ScHf3 in Imm2 by r2SCAN (remark: metallic, and in good metals electrons carry most of the heat) -> bulk modulus divided by modulus of rigidity 1.57, speed of sound (longitudinal) 4.08 km s⁻¹, vt 2.40 km s⁻¹, average acoustic velocity 2.66 km s⁻¹, Debye characteristic temperature 279 K, minimum phonon thermal conductivity 0.62 W m-1 K-1
rhombohedral Ni₂CoPdTe₆ in No. 146 by HSE06 -> max abs(m) in Co atomic spheres 1.36 Bohr magnetons, max abs(m) in Ni atomic spheres 1.00 Bohr magnetons